When an In atom (bonded to 5 O; 2.92 Å from the defect) at interstitial H (charge +1; as a hydroxyl; nearest metals Zn at 2.2 Å, Zn at 2.3 Å, In at 2.4 Å, Zn at 2.8 Å and In at 2.9 Å) in a-In-Zn-O (cation ratio In:Zn = 1:1) is calculated with r²SCAN (remark: not checked against measurements; a learned potential made the glass; without the cell's charged background, about 0.2 eV higher per unit of positive charge; with the core hole its sign may differ), the initial-state ΔBE(In 1s) vs. the In mean in the defect-free film is -0.27 eV and the initial-state In 1s core-level shift (CLS) from the same atom's binding energy in the pristine structure is 0.19 eV. We ran r²SCAN on an In atom (bonded to 5 O; to 6 O without the defect; 2.25 Å from the defect) at an O vacancy (charge 0; the missing O was bonded to 4 In; nearest metals In at 1.7 Å, In at 2.1 Å, In at 2.2 Å, In at 2.4 Å and Ga at 3.4 Å) in amorphous In-Ga-Zn oxide (In:Ga:Zn = 3:1:2) (remark: not checked against measurements; a learned potential made the glass; includes a lasting rearrangement of the glass; with the core hole its sign may differ) and found that its initial-state ΔBE(In 1s) vs. the In mean in the defect-free film is 0.30 eV and its initial-state In 1s core-level shift (CLS) from the same atom's binding energy in the pristine structure is -0.03 eV.